Calculated properties

Within r2SCAN+rVV10, Zn3PCl3 (Pm) is found to have a splitting of the top two valence bands of 0.76 eV.

Within r2SCAN meta-GGA, cubic BiO6Sr2Y (No. 225) is found to have a splitting of the top two valence bands of 0.00 eV.

monoclinic As2O7Pb2 (No. 12) was studied in r2SCAN meta-GGA, where its splitting of the top two valence bands equals 0.89 eV.

Ag5ClF4 (I4/m) was studied in r2SCAN meta-GGA, where its splitting of the top two valence bands equals 0.02 eV.

Cs3BaMg2F9 (P-3m1) was studied in r2SCAN meta-GGA, where its splitting of the top two valence bands equals 0.01 eV.

tetragonal AuGaSe2 (No. 121) was studied in r2SCAN+rVV10, where its splitting of the top two valence bands equals 0.00 eV.

Within r2SCAN+rVV10, triclinic Cl3RbS (No. 2) is found to have a splitting of the top two valence bands of 0.26 eV.

Within r2SCAN+rVV10, orthorhombic BaS2Zn (No. 62) is found to have a splitting of the top two valence bands of 0.00 eV.